Simulation summary

According to vdW-DF2, a (110)-oriented surface of BaPt2Sb2 (barium platinum antimonide) in C2/m, #12 (film thickness 9.5 Å) has a calculated band gap of 0.00 eV. In experiments on bulk BaPt2Sb2 (monoclinic variant of CaBe2Ge2 type, C2/m), the band gap is 0 eV (a metal, no gap).

At the r2SCAN level, a (110)-oriented film of intermetallic Ni3InAl2 (≈8-Å-thick layer with the outermost Al substituted by Ga, indices in the ordered crystal's lattice basis) shows a calculated band gap of 0.00 eV.

At the r2SCAN+D3(BJ) level, PtPd2Te3Se3 in R3 shows a calculated band gap of 0.00 eV.

According to mBEEF, RbMg3CdP3 (rubidium magnesium cadmium phosphide) in Pmm2, #25 has a calculated band gap of 1.85 eV.

According to r2SCAN, a (10-10)-oriented surface of MgVN2 (magnesium vanadium nitride) in R-3m, #166 (film thickness 5.8 Å) has a calculated band gap of 0.00 eV.

At the HSE06 level, a (001)-oriented surface of TaV2Ge6 (tantalum vanadium germanide) in C222, #21 (film thickness 6.6 Å) shows a calculated band gap of 0.00 eV.

At the rev-vdW-DF2 level, Sc2OS2 in P4/nmm shows a calculated band gap of 0.00 eV.

According to HSEsol, the magnesium cyanamide (11-20) surface in P6_3/mmc, #194 (film thickness 4.9 Å) has a calculated band gap of 3.94 eV.

At the PBEsol+DMFT level, a (001)-oriented film of NiFe2Se4 (nickel iron selenide) (approximately 10 Å thick, with Te on the outermost Se sites) shows a calculated band gap of 0.00 eV.

At the HSE06 level, a (100)-oriented surface of BaAl2Ge2 (barium aluminum germanide) in I4/mmm, #139 (film thickness 6.4 Å) shows a calculated band gap of 0.00 eV.

According to HSE06, the intermetallic TiNi3Al4 (100) surface in I4/mmm, #139 (film thickness 5.8 Å) has a calculated band gap of 0.00 eV.

At the r2SCAN level, LaPbSbO6 in P312 shows a calculated band gap of 2.73 eV.

According to HSE06, the zinc selenide (11-20) surface in R3m, #160 (film thickness 8.0 Å) has a calculated band gap of 3.02 eV. When bulk ZnSe (sphalerite, F-43m) is measured, the band gap is 2.58 eV (at Γ).

At the HSEsol level, the (001) surface of RhSb in Pnma (9.5 Å film) shows a calculated band gap of 0.00 eV.

At the HSE06 level, the intermetallic ScPdGa (001) surface in Pnma, #62 (film thickness 11.2 Å) shows a calculated band gap of 0.00 eV.

At the rev-vdW-DF2 level, HfTaPtS6 (hafnium tantalum platinum sulfide) in Cm, #8 (remark: doubtful: it relaxed to a cell whose proportions differ from the given one's by over 8%) shows a calculated band gap of 0.00 eV.